DFT results

Er-doped, O-deficient tetragonal HfO2 (P42/nmc) with Er on 6.25% of cation sites and compensating vacancies on 1.56% of O sites, in-plane lattice fixed to the polar phase's (111) plane at -2% biaxial strain, most stable orientation of this phase, one Hf30Er2O63 special quasirandom structure by LDA (remark: not checked against measurements; the tetragonal cell is distorted, and is tetragonal only on average) => shortest pseudocubic lattice parameter 5.005 Å, length of the middle pseudocubic axis 5.016 Å, largest pseudocubic lattice parameter 5.109 Å
interstitial H in amorphous In-Zn-O with an In/Zn atomic ratio of 1/3, E_F at the CBM, referenced to ½H2 by DD-PBE0 (remark: a learned potential made the glass; not checked against measurements; some of its traps are shallow in r2SCAN, and may ionise in a larger cell) => standard deviation of the site-dependent formation energy for the charge state q = -1 0.38 eV, site-to-site standard deviation of the defect formation energy (q = -1, hydride only for q = -1) 0.22 eV
amorphous SiOCN with 11% H (modelled as Si40O40N18C10H14), one Ne atom, at one cell's bottleneck, in a ring of 9 Si, 1 C, 3 N and 5 O atoms, centred 2.07 Å from the nearest atom of the undisturbed glass, closest contact Ne to H 2.28 Å by PBE0-D3(BJ) on r²SCAN+rVV10 geometries (remark: not checked against measurements; the glass is a bond-switching model) => E_a for permeation (highest transition state on the easiest route through the glass vs. the free gas) 0.44 eV, percolation barrier for diffusion through the glass, measured from the deepest site 0.53 eV
ZrO2:Ti (Pca2₁, Ti on 6.25% of cation sites), (001) film, +2% biaxial strain, Zr30Ti2O64 SQS cell, single domain, axis 1 = long axis, axis 3 ∥ P (fluorite reference) by PBEsol (remark: not checked against measurements) => e33 -2.18 C/m2, e31 -3.34 C/m2, e32 -2.30 C/m2, e15 -0.66 C/m2, e24 0.68 C/m2
substitutional tin impurity on a host site 4.0 Å below the stepped (321) face of molybdenum by r²SCAN+rVV10 on rescaled rev-vdW-DF2 geometries (remark: the same calculation in rev-vdW-DF2 missed its lab check on pure metals) => Sn-for-Mo substitution energy vs. α-Sn(s) and Mo(s) 0.61 eV
N at the coincidence interface of Rh(111) with N-terminated WC-type TaN(0001), optimal segregation site, A = 1.00 nm² per solute, coincidence lattice of 16:13 surface meshes, azimuthal rotation 13.9°, TaN strained by 1.5% and 1.5% by r²SCAN (remark: an idealized interface, with no sites tried inside the TaN) => minimum N-Rh distance from the solute 1.95 Å, atoms-in-molecules (AIM) charge of the N solute atom -0.86 e, site volume of the N solute from Voronoi tessellation 10.5 Å^3
gas-phase ion-pair formation e⁻ + SnMeF3 → SnMeF2⁺ + F⁻ + e⁻ by B2GP-PLYP-D3(BJ)//ωB97X-D3(BJ) (remark: not checked against measurements) => thermochemical threshold at 0 K 9.82 eV
amorphous In2O3, In atom (with a share of the trapped electrons; neighbours O at 2.10, 2.16 and 2.19 Å; nearest metal In at 2.85 Å; 3.41 Å from the defect) at interstitial H (charge -1; as a hydroxyl; nearest metals In at 2.7 Å, In at 2.8 Å, In at 2.9 Å, In at 3.0 Å and In at 3.1 Å) by LAK ΔSCF on r²SCAN geometries (remark: not checked against measurements; a learned potential made the glass; it may ionize in a larger cell; metals trap two of the electrons, and in HSE06 such forms are almost never as stable as charge +1; without the cell's charged background, about 0.2 eV higher per unit of positive charge) => In 3d binding energy relative to the average for indium in the defect-free film -0.25 eV